Formula, Symmetry, Theory, avg. NN distance at the N site (4 neighbors) [angstrom]
monoclinic GaAlNSb, Pm, DFT-PBE, 2.006
monoclinic In₅AlN₆, Cm, DFT-r2SCAN, 2.124
In3Al5N8, Cm, DFT-PBEsol, 1.999
monoclinic ordered Al₀.₅In₁.₅NAs, Pm, DFT-PBEsol, 2.115
monoclinic In₃GaN₃Sb, Pm, DFT-PBEsol, 2.185
monoclinic ordered In₀.₆Ga₀.₂Al₀.₂N, Cm, DFT-PBE, 2.090
monoclinic ordered Ga₁.₅Al₀.₅NAs, Cm, DFT-PBE, 2.098
monoclinic Ga₅AlNAs₅, Pm, DFT-PBE, 2.120
monoclinic In₄Ga₂N₃As₃, Cm, DFT-PBE, 2.221
InGa3N3As, Cm, DFT-PBEsol, 2.069